1. BCl3 adsorbed on β-Si3N4(0001) with 6.0 NH2 and 6.0 NH per nm², coverage 0.67 per nm², intact: RPA@PBEsol//r2SCAN+rVV10 (remark: not checked against measurements) adsorption energy (negative if bound) -1.51 eV
2. reaction Co(CO)3(NO)(g) + 2 SiH3CH3(g) → CoSi2(s) + HCN(g) + 4 CO(g) + 11/2 H2(g): RPBE//rev-vdW-DF2 (remark: this method missed its lab check, putting depositions too far uphill) electronic reaction energy 3.45 eV, reaction free energy with each gas at 1 bar (200 °C) -1.75 eV, reaction free energy with each gas at 1 bar (300 °C) -2.66 eV, reaction free energy with each gas at 1 bar (400 °C) -3.58 eV